Calculated properties

formula; symmetry; theory; result
orthorhombic AgBa2; Pnma, No. 62; r²SCAN; "PDOS(EF) of barium 5d orbitals per eV per atom of Ba 0.91; PDOS(EF) of silver 4d orbitals per eV per atom of Ag 0.021"
monoclinic BiPtY4; P2_1/m, No. 11; r²SCAN; "PDOS(EF) of yttrium 4d orbitals per eV per atom of Y 0.51; PDOS(EF) of platinum 5d orbitals per eV per atom of Pt 0.074; PDOS(EF) of bismuth 6s orbitals per eV per atom of Bi 0.011; PDOS(EF) of bismuth 6p orbitals per eV per atom of Bi 0.081"
hexagonal In3FeLa3Ge2; P-62m, No. 189; r²SCAN; PDOS(EF) of germanium 4p orbitals per eV per atom of Ge 0.13
tetragonal BiPt5Ni; P4/mmm, No. 123; r²SCAN; "PDOS(EF) of nickel 3d orbitals per eV per atom of Ni 0.65; PDOS(EF) of platinum 5d orbitals per eV per atom of Pt 0.59; PDOS(EF) of bismuth 6s orbitals per eV per atom of Bi 0.068; PDOS(EF) of bismuth 6p orbitals per eV per atom of Bi 0.28"
orthorhombic Rh4Ni4Cr3; Immm, No. 71; r²SCAN; "PDOS(EF) of chromium 3d orbitals per eV per atom of Cr 0.83; PDOS(EF) of nickel 3d orbitals per eV per atom of Ni 1.20; PDOS(EF) of rhodium 4d orbitals per eV per atom of Rh 0.76"
Co3Pt5; Cmmm; r²SCAN; "PDOS(EF) of cobalt 3d orbitals per eV per atom of Co 0.71; PDOS(EF) of platinum 5d orbitals per eV per atom of Pt 0.43"
Ba2Mg6RhZn; R-3m; r²SCAN; "PDOS(EF) of barium 5d orbitals per eV per atom of Ba 1.21; PDOS(EF) of rhodium 4d orbitals per eV per atom of Rh 0.32; PDOS(EF) of zinc 3d orbitals per eV per atom of Zn 0.005"
trigonal Au2PuCsSb2; P-3m1, No. 164; r2SCAN+rVV10; "PDOS(EF) of plutonium 6d orbitals per eV per atom of Pu 0.055; PDOS(EF) of plutonium 5f orbitals per eV per atom of Pu 0.29; PDOS(EF) of gold 5d orbitals per eV per atom of Au 0.008; PDOS(EF) of antimony 5s orbitals per eV per atom of Sb 0.001; PDOS(EF) of antimony 5p orbitals per eV per atom of Sb 0.026"
triclinic ZnMnSc4; P-1, No. 2; r²SCAN; "PDOS(EF) of scandium 3d orbitals per eV per atom of Sc 0.95; PDOS(EF) of manganese 3d orbitals per eV per atom of Mn 0.50; PDOS(EF) of zinc 3d orbitals per eV per atom of Zn 0.016"
triclinic MnAg3Br2Cl6; P-1, No. 2; r2SCAN+U+rVV10; "PDOS(EF) of silver 4d orbitals per eV per atom of Ag 0.46; PDOS(EF) of manganese 3d orbitals per eV per atom of Mn 0.063; PDOS(EF) of bromine 4p orbitals per eV per atom of Br 0.65; PDOS(EF) of chlorine 3p orbitals per eV per atom of Cl 0.22"
tetragonal CdVCe2As2O2; P-4m2, No. 115; r²SCAN; "PDOS(EF) of cerium 5d orbitals per eV per atom of Ce 0.084; PDOS(EF) of cerium 4f orbitals per eV per atom of Ce 1.08; PDOS(EF) of vanadium 3d orbitals per eV per atom of V 0.91; PDOS(EF) of cadmium 4d orbitals per eV per atom of Cd 0.007; PDOS(EF) of arsenic 4s orbitals per eV per atom of As 0.005; PDOS(EF) of arsenic 4p orbitals per eV per atom of As 0.15"
tetragonal RhYCa2Sr; P4/mmm, No. 123; r²SCAN; "PDOS(EF) of strontium 4d orbitals per eV per atom of Sr 0.53; PDOS(EF) of calcium 3d orbitals per eV per atom of Ca 0.28; PDOS(EF) of yttrium 4d orbitals per eV per atom of Y 0.74; PDOS(EF) of rhodium 4d orbitals per eV per atom of Rh 0.13"
monoclinic IrSr4Cl3; P2/c, No. 13; r2SCAN+rVV10; "PDOS(EF) of strontium 4d orbitals per eV per atom of Sr 0.14; PDOS(EF) of iridium 5d orbitals per eV per atom of Ir 0.019; PDOS(EF) of chlorine 3p orbitals per eV per atom of Cl 0.014"